First-principles data

Within r2SCAN+rVV10, the (10-10) surface of LaNi2Ga (space group P63/mmc) (14.4 Å film) (remark: doubtful: it includes the strain energy of another functional's geometry) is found to have an E_surf of 1.9 J/m2.

Y₂Pd₂In(100) surface (space group P4/mbm) (15.3 Å thick film) was studied in optB86b-vdW (remark: doubtful: it includes the strain energy of another functional's geometry), where its E_surf equals 1.5 J/m2.

Within DFT (PBEsol), the (110) surface of Ti3ZnAl2 (space group P4/mmm) (7.9 Å film) is found to have an E_surf of 1.9 J/m2.

BaAg₂BSe₄(100) surface (space group I4̄2m) (17.0 Å thick film) was studied in hybrid DFT (HSE06) (remark: doubtful: it includes the strain energy of another functional's geometry), where its E_surf equals 0.3 J/m2.

ZnSn₄(010) surface (space group Ccce) (11.8 Å thick film) was studied in DFT (PBEsol), where its E_surf equals 0.5 J/m2.

Within vdW-DF, the (11-20) surface of TaWN (space group P3m1) (7.6 Å film) (remark: doubtful: it includes the strain energy of another functional's geometry) is found to have an E_surf of 2.2 J/m2.

Ti₃TaCoAl₅(110) surface (space group P4mm) (5.9 Å thick film) was studied in hybrid DFT (HSE06) (remark: doubtful: it includes the strain energy of another functional's geometry), where its E_surf equals 2.1 J/m2.

Within hybrid DFT (HSE06), TiNi₂Si₆(101̄0) surface (space group P3̄m1) (6.4 Å thick film) (remark: doubtful: it includes the strain energy of another functional's geometry) is found to have an E_surf of 1.6 J/m2.

Within N12, the (100) surface of MgZn2WN4 (space group I-42m) (9.4 Å film) (remark: doubtful: it includes the strain energy of another functional's geometry) is found to have an E_surf of 2.1 J/m2.

Within DFT (PBEsol), Zr₃Sn(001) surface (space group Cmcm) (7.7 Å thick film) is found to have an E_surf of 1.6 J/m2.

Within DFT (r2SCAN), LiNbOsSn(110) surface (space group F4̄3m) (11.1 Å thick film) is found to have an E_surf of 2.1 J/m2.

MgZrPtAg(110) surface (space group F4̄3m) (4.6 Å thick film) was studied in DFT-LDA (remark: doubtful: it includes the strain energy of another functional's geometry), where its E_surf equals 1.7 J/m2.

Within hybrid DFT (HSE06), YMn₄Si₂(100) surface (space group Cmmm) (9.6 Å thick film) (remark: doubtful: it includes the strain energy of another functional's geometry) is found to have an E_surf of 2.6 J/m2.

Within DFT-LDA, the (010) surface of Mg2Y2Cu (space group Ibam) (13.5 Å film) (remark: doubtful: it includes the strain energy of another functional's geometry) is found to have an E_surf of 1.1 J/m2.

Within DFT-LDA, SrMg₂Ag₂Sn₂(101̄0) surface (space group R3̄m) (4.1 Å thick film) (remark: doubtful: it includes the strain energy of another functional's geometry) is found to have an E_surf of 1.0 J/m2.

Within DFT (r2SCAN), the (110) surface of Fe2CoPtNi2 (space group P4mm) (7.3 Å film) (remark: doubtful: it includes the strain energy of another functional's geometry) is found to have an E_surf of 2.2 J/m2.

Within DFT (PBEsol), La₃IrPd₂Sn₃(101̄0) surface (space group P6̄2m) (13.1 Å thick film) is found to have an E_surf of 1.2 J/m2.

Within SOGGA, the (010) surface of Ti2Ta2Zn (space group Fmmm) (8.7 Å film) (remark: doubtful: it includes the strain energy of another functional's geometry) is found to have an E_surf of 2.2 J/m2.

Within DFT-LDA, HgZn₂S₃(110) surface (space group P2₁) (7.6 Å thick film) (remark: doubtful: it includes the strain energy of another functional's geometry) is found to have an E_surf of 0.5 J/m2.

Within PET-OMat-S (machine-learned potential), MgS(001) surface (space group P4₂/mnm) (10.2 Å thick film) is found to have an E_surf of 0.6 J/m2.

Within DFT (PBEsol), ScInMnSe₃(110) surface (space group Cmcm) (7.4 Å thick film) (remark: not the ground state) is found to have an E_surf of 0.5 J/m2.

Within hybrid DFT (HSE06), Ta₂AlC(112̄0) surface (space group R3m) (9.2 Å thick film) (remark: doubtful: it includes the strain energy of another functional's geometry) is found to have an E_surf of 3.0 J/m2.

Within DFT (PBEsol), the (010) facet of bowieite (Rh₂S₃) (8.9 Å thick film) is found to have an E_surf of 1.3 J/m2.

Within optPBE-vdW, FeCoNi(110) surface (space group P4/mmm) (6.9 Å thick film) (remark: doubtful: it includes the strain energy of another functional's geometry) is found to have an E_surf of 2.4 J/m2.

Zr₂Ir₆B(111) surface (space group Fm3̄m) (13.9 Å thick film) was studied in hybrid DFT (HSE06) (remark: doubtful: it includes the strain energy of another functional's geometry), where its E_surf equals 2.7 J/m2.

Within DFT (PBEsol), Y₂AgSe(001) surface (space group Cmcm) (8.3 Å thick film) is found to have an E_surf of 1.1 J/m2.

The (11-20) surface of In5Te2Se2S (space group R3m) (6.2 Å film) was studied in DFT (PBEsol), where its E_surf equals 0.3 J/m2.

MnFe₃Co₂(010) surface (space group Cmmm) (11.9 Å thick film) was studied in PET-OMat-S (machine-learned potential), where its E_surf equals 2.4 J/m2.

TiNb₄Ge₃(101) surface (space group I4/mcm) (4.5 Å thick film) was studied in DFT (PBEsol), where its E_surf equals 2.0 J/m2.

Cs₂CaCl₂I₂(100) surface (space group I4/mmm) (13.5 Å thick film) was studied in DFT (r2SCAN), where its E_surf equals 0.2 J/m2.

Within WC, Mg₃PtAu₂(110) surface (space group P4/mmm) (6.7 Å thick film) (remark: doubtful: it includes the strain energy of another functional's geometry) is found to have an E_surf of 1.3 J/m2.

Within vdW-DF-C09, Mo₃Zn₂N(001) surface (space group P4₁32) (5.0 Å thick film) (remark: doubtful: it includes the strain energy of another functional's geometry) is found to have an E_surf of 3.1 J/m2.